First-principles data

Within r2SCAN+rVV10, InSb₂Te₄ (space group R3̄m) (wavelength: 350, thickness: 10) is found to have a yellowness b* of -7, a chroma C* of 7, a share of sunlight that a flat surface absorbs of 38 %, a transmittance of daylight through a film 10 nm thick of 11 %, a width of the hyperbolic range of photon energy of 0.00 eV and a contrast of the reflectance between polarisations at 350 nm of 3 points.
sodium iron antimonide (NaFe₄Sb₁₂) (space group Im3̄) (wavelength: 633, thickness: 10) was studied in r2SCAN, where its yellowness b* equals 2, its chroma C* equals 2, its share of sunlight that a flat surface absorbs equals 45 %, its transmittance of daylight through a film 10 nm thick equals 13 %, its width of the hyperbolic range of photon energy equals 0.00 eV and its contrast of the reflectance between polarisations at 633 nm equals 0 points.
Lu₂AsTe (space group R3̄m) (wavelength: 633, thickness: 10) was studied in r2SCAN, where its yellowness b* equals -4, its chroma C* equals 5, its share of sunlight that a flat surface absorbs equals 60 %, its transmittance of daylight through a film 10 nm thick equals 55 %, its width of the hyperbolic range of photon energy equals 0.44 eV and its contrast of the reflectance between polarisations at 633 nm equals 5 points.
Within r2SCAN, zirconium iron germanide (ZrFe₃Ge₂) (space group Pmmn) (wavelength: 633, thickness: 10) is found to have a yellowness b* of 3, a chroma C* of 3, a share of sunlight that a flat surface absorbs of 44 %, a transmittance of daylight through a film 10 nm thick of 25 %, a width of the hyperbolic range of photon energy of 0.00 eV and a contrast of the reflectance between polarisations at 633 nm of 2 points.
A15 V3Ge (space group Pm-3n) (wavelength: 633, thickness: 10) was studied in PBEsol, where its yellowness b* equals 1, its chroma C* equals 2, its share of sunlight that a flat surface absorbs equals 37 %, its transmittance of daylight through a film 10 nm thick equals 15 %, its width of the hyperbolic range of photon energy equals 0.00 eV and its contrast of the reflectance between polarisations at 633 nm equals 0 points.
Within r2SCAN, intermetallic SrPtSn₃ (space group I4mm) (wavelength: 827, thickness: 10) is found to have a yellowness b* of -1, a chroma C* of 1, a share of sunlight that a flat surface absorbs of 41 %, a transmittance of daylight through a film 10 nm thick of 21 %, a width of the hyperbolic range of photon energy of 0.00 eV and a contrast of the reflectance between polarisations at 827 nm of 10 points.
iron germanide (Fe₁₃Ge₂) (space group C2/m) (wavelength: 633, thickness: 10) was studied in r2SCAN, where its yellowness b* equals 5, its chroma C* equals 5, its share of sunlight that a flat surface absorbs equals 38 %, its transmittance of daylight through a film 10 nm thick equals 26 %, its width of the hyperbolic range of photon energy equals 0.00 eV and its contrast of the reflectance between polarisations at 633 nm equals 1 points.
Within r2SCAN, intermetallic Sr₆RhPt (space group P3̄1c) (wavelength: 633, thickness: 10) is found to have a yellowness b* of 6, a chroma C* of 7, a share of sunlight that a flat surface absorbs of 43 %, a transmittance of daylight through a film 10 nm thick of 51 %, a width of the hyperbolic range of photon energy of 0.00 eV and a contrast of the reflectance between polarisations at 633 nm of 2 points.
Within r2SCAN, chromium boride (Cr₅B₃) (space group I4/mcm) (wavelength: 430, thickness: 10) is found to have a yellowness b* of -1, a chroma C* of 1, a share of sunlight that a flat surface absorbs of 37 %, a transmittance of daylight through a film 10 nm thick of 22 %, a width of the hyperbolic range of photon energy of 0.00 eV and a contrast of the reflectance between polarisations at 430 nm of 0 points.
CaRhBi2 (space group P4/nmm) (wavelength: 633, thickness: 10) was studied in PBEsol, where its yellowness b* equals 13, its chroma C* equals 14, its share of sunlight that a flat surface absorbs equals 32 %, its transmittance of daylight through a film 10 nm thick equals 37 %, its width of the hyperbolic range of photon energy equals 0.15 eV and its contrast of the reflectance between polarisations at 633 nm equals 16 points.
Within PBEsol, gallium niobium nitride (GaNb₃N₄) (space group Pm3̄m) (wavelength: 800, thickness: 10) is found to have a yellowness b* of 18, a chroma C* of 19, a share of sunlight that a flat surface absorbs of 17 %, a transmittance of daylight through a film 10 nm thick of 46 %, a width of the hyperbolic range of photon energy of 0.00 eV and a contrast of the reflectance between polarisations at 800 nm of 0 points.
iron gallium silicide (Fe₃GaSi₂) (space group P6/mmm) (wavelength: 413, thickness: 10) was studied in r2SCAN, where its yellowness b* equals 6, its chroma C* equals 6, its share of sunlight that a flat surface absorbs equals 46 %, its transmittance of daylight through a film 10 nm thick equals 23 %, its width of the hyperbolic range of photon energy equals 0.00 eV and its contrast of the reflectance between polarisations at 413 nm equals 9 points.
SmCuAl (space group P-62m) (wavelength: 555, thickness: 10) was studied in PBEsol, where its yellowness b* equals 3, its chroma C* equals 3, its share of sunlight that a flat surface absorbs equals 41 %, its transmittance of daylight through a film 10 nm thick equals 20.9 %, its width of the hyperbolic range of photon energy equals 0.00 eV and its contrast of the reflectance between polarisations at 555 nm equals 8 points.
Within PBEsol, intermetallic Sc₁₂Co₅Al (space group Immm) (wavelength: 633, thickness: 10) is found to have a yellowness b* of 3, a chroma C* of 3, a share of sunlight that a flat surface absorbs of 41 %, a transmittance of daylight through a film 10 nm thick of 21 %, a width of the hyperbolic range of photon energy of 0.00 eV and a contrast of the reflectance between polarisations at 633 nm of 5 points.
Within r2SCAN+rVV10, LiSb₄Te₇ (space group P3̄m1) (wavelength: 750, thickness: 10) is found to have a yellowness b* of -1, a chroma C* of 1, a share of sunlight that a flat surface absorbs of 43 %, a transmittance of daylight through a film 10 nm thick of 10 %, a width of the hyperbolic range of photon energy of 0.00 eV and a contrast of the reflectance between polarisations at 750 nm of 1 points.
K₂Sb₃Te₆ (space group C2/m) (wavelength: 633, thickness: 10) was studied in r2SCAN+rVV10, where its yellowness b* equals -1, its chroma C* equals 2, its share of sunlight that a flat surface absorbs equals 60 %, its transmittance of daylight through a film 10 nm thick equals 23 %, its width of the hyperbolic range of photon energy equals 0.22 eV and its contrast of the reflectance between polarisations at 633 nm equals 13 points.